Simulation summary

DFT (r2SCAN) run on Mg3Pt3Cu2 [Immm] finished: ΔHf = -0.60 eV per atom
hybrid DFT (HSE06) run on InAlO3 [R3c] finished: ΔHf = -2.37 eV per atom
r²SCAN+D3(BJ) run on C4H9Sb7 [P21/m] finished: ΔHf = 0.27 eV per atom
RPA@r²SCAN run on SiCN2 [Pmn21] finished: ΔHf = 0.02 eV per atom
DFT (PBEsol) run on Fe2CuPdTe8 [C2/m] finished: ΔHf = -0.17 eV per atom
DFT (PBEsol) run on CoInNi4 [Pm] finished: ΔHf = 0.09 eV per atom
DFT (PBEsol) run on ScAgLi2 [Fm-3m] finished: ΔHf = 0.04 eV per atom
hybrid DFT (HSE06) run on MoSn2S3Se3 [R3] (remark: doubtful: it includes the strain energy of another functional's geometry) finished: ΔHf = -0.36 eV per atom
hybrid DFT (HSE06) run on RuNiCo4 [C2/m] (remark: doubtful: it includes the strain energy of another functional's geometry) finished: ΔHf = 0.16 eV per atom
DFT (r2SCAN) run on Al3Y3AgCuZn [P-6] finished: ΔHf = -0.51 eV per atom
hybrid DFT (HSE06) run on Sr2MgNbO6 [C2/m] (remark: doubtful: it includes the strain energy of another functional's geometry) finished: ΔHf = -2.74 eV per atom
DFT (PBEsol) run on Rh3Au [Cmmm] finished: ΔHf = 0.18 eV per atom
PET-OMat-S (machine-learned potential) run on W2Co3Ag3 [Amm2] finished: ΔHf = 0.55 eV per atom
hybrid DFT (HSE06) run on Be8HfNb3 [Fmmm] (remark: doubtful: it includes the strain energy of another functional's geometry) finished: ΔHf = -0.23 eV per atom
DFT (PBEsol) run on Cu3NbO4 [I-42m] finished: ΔHf = -1.21 eV per atom
SOGGA run on antiperovskite Ni3GaC finished: ΔHf = -0.15 eV per atom
DFT (PBEsol) run on La2RhPt3Si4 [P-4m2] finished: ΔHf = -1.17 eV per atom
rVV10 run on Ni2PdCuIn8 [P422] (remark: doubtful: it includes the strain energy of another functional's geometry) finished: ΔHf = -0.11 eV per atom
RPA@PBEsol run on NbMnGa [I4mm] (remark: doubtful: it includes the strain energy of another functional's geometry) finished: ΔHf = -0.15 eV per atom
hybrid DFT (HSE06) run on MnNi4Au [P-1] (remark: not the ground state; doubtful: it includes the strain energy of another functional's geometry) finished: ΔHf = -0.07 eV per atom
DFT (PBEsol) run on Na2YLaTe4 [P2/m] finished: ΔHf = -1.33 eV per atom
PET-MAD-S 1.6 (machine-learned potential) run on Li2CuAsS4 [Pc] finished: ΔHf = -0.76 eV per atom
DFT (LDA) run on MgHF [Ima2] (remark: doubtful: it includes the strain energy of another functional's geometry) finished: ΔHf = -2.01 eV per atom
SOGGA11 run on Hf2CoAl3 [Cmmm] finished: ΔHf = -0.35 eV per atom
DFT (LDA) run on Ag6CdIn [P4/mmm] finished: ΔHf = -0.06 eV per atom
DFT (r2SCAN) run on Co2NiIr2Al5 [P1], P1 ordering (remark: doubtful: a missing or small moment may come from starting with too little spin, or none) finished: ΔHf = -0.75 eV per atom
hybrid DFT (HSE06) run on ordered Ba0.5Sr0.5Tl2S2 [P2/m] (remark: doubtful: it includes the strain energy of another functional's geometry) finished: ΔHf = -1.14 eV per atom
DFT (r2SCAN) run on Nb4GaC3 [P63/mmc] finished: ΔHf = -0.71 eV per atom
r²SCAN-L run on Hf3Cu4SiGe [P-6] (remark: doubtful: it includes the strain energy of another functional's geometry) finished: ΔHf = -0.44 eV per atom
hybrid DFT (HSE06) run on BeK2SiTeSe3 [P1] (remark: doubtful: it includes the strain energy of another functional's geometry) finished: ΔHf = -0.90 eV per atom
SevenNet-0 (machine-learned potential) run on RuNi2AgCu4 [R-3m] finished: ΔHf = 0.20 eV per atom
MS-B86bl run on In3Y4Fe2 [P2/m] finished: ΔHf = -0.38 eV per atom